| compound | space group | system | functional | remark | result |
|---|---|---|---|---|---|
| ZrTaP | P-62m | - | PBEsol | - | density of states within about 0.2 eV of the Fermi level 0.846 states/eV per atom; shear modulus (Hill average) 99.86 GPa; Young's modulus (Hill average) 255.8 GPa; elastic constant C11 310.4 GPa; elastic constant C12 149.2 GPa; elastic constant C13 132.0 GPa |
| LaGaSiN | P4/nmm | - | HISS | - | density of states within about 0.2 eV of the Fermi level 0.308 states/eV per atom |
| WC-type zirconium monosulfide | P-6m2 | - | r2SCAN | - | density of states within about 0.2 eV of the Fermi level 0.084 states/eV per atom |
| CaTi2Ir2 | I4/mmm | at 5 GPa | r2SCAN | - | density of states within about 0.2 eV of the Fermi level 0.765 states/eV per atom |
| BaSbAs | Cmmm | under an applied pressure of 4.5 GPa | MVS | doubtful | density of states within about 0.2 eV of the Fermi level 0.281 states/eV per atom |
| NbNiCd | F-43m | - | LDA | - | density of states within about 0.2 eV of the Fermi level 1.494 states/eV per atom; mean Fermi velocity 2.245 10⁵ m/s |
| Ca$_{2}$YGa$_{3}$ | P4/mmm | - | optB88-vdW | - | density of states within about 0.2 eV of the Fermi level 0.461 states/eV per atom |
| HfIr$_{2}$In | P4/mmm | - | vdW-DF2 | - | density of states within about 0.2 eV of the Fermi level 0.384 states/eV per atom; mean Fermi velocity 5.607 10⁵ m/s |